r2SCAN+rVV10 gives cubic TaC(100) on cubic CaO(100), lattice match 2 (remark: this method failed a lab check: work of separation) a work of separation of 0.710 J/m².

r2SCAN+rVV10 predicts that fcc Pt(110) on pyrochlore La2Zr2O7(110) has a shortest distance across of 2.03 Å and an interface dipole of 2.00 eV.

r2SCAN+rVV10 with HSE06 band edges predicts that a film of tetragonal PbClF(001) on orthorhombic PbZrO3(001) has a valence offset (film less substrate) of -0.844 eV and a conduction offset (film less substrate) of -0.0906 eV.

r2SCAN+rVV10 predicts that a 1T-TaSe2 contact to 1L-MoSe2 has a unrelaxed work of separation of 0.293 J/m², a spacing of 3.45 Å and a work function of the contact of 4.83 eV.

HSE06 + spin-orbit coupling predicts that the junction between InGaAs (81.25% In) and AlGaSb (18.75% Al), (001) orientation, at the in-plane lattice constant of InAs has an electron barrier from the first layer into the second of 1.01 eV, a hole barrier from the first layer into the second of -0.465 eV, a theoretical first layer's gap of 0.262 eV and a theoretical second layer's gap of 0.810 eV.

r2SCAN+rVV10 gives orthorhombic BiTi8O7(010) on orthorhombic PbBr2(001) (remark: this method failed a lab check: work of separation) a work of separation of 0.806 J/m².

r2SCAN+rVV10 with HSE06 band edges gives P4/nmm LaOF(101) on Fm-3m ThO2(111) a valence offset (film less substrate) of -0.131 eV and a conduction offset (film less substrate) of 0.232 eV.

r2SCAN+rVV10 gives cubic SrTiO3(110) on cubic Ba2MgWO6(110), lattice match 2 a work of separation of 0.972 J/m², a shortest distance across of 2.12 Å and an interface dipole of 0.400 eV.

HSE06 + spin-orbit coupling predicts that the junction between In0.125Ga0.875As0.625Sb0.375 and In0.0625Al0.5625Ga0.375As0.375Sb0.625, (001) orientation, at the in-plane lattice constant of InP has an electron barrier from the first layer into the second of 0.688 eV, a hole barrier from the first layer into the second of 0.0582 eV, a theoretical first layer's gap of 0.596 eV and a theoretical second layer's gap of 1.34 eV.

DFT-HSE06 gives Sr2La10Ga10HfSiO36 (P3) a theoretical band gap of 5.53 eV.

r2SCAN+rVV10 gives hexagonal BN(0001) on hexagonal MgTe(10-10) a work of separation of 0.284 J/m², a shortest distance across of 2.52 Å and an interface dipole of -1.16 eV.

DFT-r2SCAN gives Cu2Mg11S12 (P-3m1) a net magnetic moment of 0.00 μB/atom.

r2SCAN+rVV10 with HSE06 band edges gives a film of rock-salt MgO(100) on cubic ZnSe(110) a valence offset (film less substrate) of -0.100 eV and a conduction offset (film less substrate) of 4.25 eV.

DFT-r2SCAN predicts that Ti2Ir5Ga (P4/mmm) has a net magnetic moment of 0.00 μB/atom.

r2SCAN+rVV10 with HSE06 band edges predicts that TiAl(101)/Al-ended γ-LiAlO2-structured LiAlO2(101) has an electron barrier of 2.62 eV.

r2SCAN with HSE06 band edges gives Pt3Ti on amorphous HfO2 (remark: a learned potential made the glass; doubtful) a hole barrier of 3.29 eV.

DFT-r2SCAN gives the interface between Os and GaAs(110) an interface energy of 1.99 J/m².

r2SCAN+rVV10 gives P-3m1 La2O3(0001) on R3m InSe(0001) a work of separation of 0.419 J/m², a shortest distance across of 3.37 Å and an interface dipole of 0.0801 eV.

r2SCAN+rVV10 with HSE06 band edges predicts that a film of orthorhombic Sr3Sn2O7(100) on tetragonal AlGaAs2(001) [zincblende (100)] has a valence offset (film less substrate) of -2.95 eV and a conduction offset (film less substrate) of -0.571 eV.

r2SCAN+rVV10 predicts that tetragonal V8N(100) on rhombohedral GeTe(11-20) (remark: this method failed a lab check: work of separation) has a work of separation of 2.90 J/m².

r2SCAN+rVV10 with HSE06 band edges predicts that R-3m BaTiF6(01-12) on I23 Bi12GeO20(110) has a valence offset (film less substrate) of -3.57 eV and a conduction offset (film less substrate) of -0.307 eV.

r2SCAN+rVV10 gives cubic LiCl(100) on SiC(110) (F-43m) a work of separation of 0.580 J/m², a shortest distance across of 2.04 Å and an interface dipole of -1.55 eV.

r2SCAN+rVV10 predicts that P63/mmc NbSe2(0001) on Pnma TiSi(110) has a work of separation of 1.11 J/m², a shortest distance across of 2.44 Å and a contact potential of 1.64 eV.

r2SCAN+rVV10 predicts that hexagonal AlN(11-20) on chalcopyrite CuBS2(101) has a work of separation of 1.33 J/m², a shortest distance across of 1.95 Å and an interface dipole of -0.536 eV.

HSE06 + spin-orbit coupling predicts that the junction between ZnCdSe (31.25% Zn) and CdMgSe (12.5% Cd), (001) orientation, at the in-plane lattice constant of InP has an electron barrier from the first layer into the second of 0.857 eV, a hole barrier from the first layer into the second of 0.735 eV, a theoretical first layer's gap of 1.56 eV and a theoretical second layer's gap of 3.15 eV.

r2SCAN+rVV10 with HSE06 band edges predicts that a film of cubic NaBr(110) on rhombohedral InGaZnO4(11-20) has a valence offset (film less substrate) of 0.0428 eV and a conduction offset (film less substrate) of 2.39 eV.

r2SCAN+rVV10 with HSE06 band edges gives an orthorhombic FeAl3Si2(001)/antifluorite K2Te(110) Schottky contact (remark: this method failed a lab check: a barrier's change between two metals on one substrate) an electron barrier of 0.977 eV and a hole barrier of 1.80 eV.

r2SCAN+rVV10 with HSE06 band edges predicts that a film of TiO2(110) (P42/mnm) on cubic InP(110) has a valence offset (film less substrate) of -1.67 eV and a conduction offset (film less substrate) of 0.324 eV.

r2SCAN+rVV10 with HSE06 band edges predicts that a tetragonal Pt3Ge(101)/cubic Xe(111) Schottky contact (remark: this method failed a lab check: a barrier's change between two metals on one substrate) has an electron barrier of 3.54 eV and a hole barrier of 3.43 eV.

r2SCAN+rVV10 gives orthorhombic Co2Si(101) on monoclinic TaAs2(20-1) a work of separation of 3.27 J/m², a shortest distance across of 2.24 Å and a contact potential of -0.212 eV.

DFT-r2SCAN gives the interface between CaSi and SiGe(001) an interface energy of 0.458 J/m².

r2SCAN+rVV10 with HSE06 band edges gives a film of cubic SrF2(110) on hexagonal InN(11-20), lattice match 3 a valence offset (film less substrate) of -4.08 eV and a conduction offset (film less substrate) of 4.31 eV.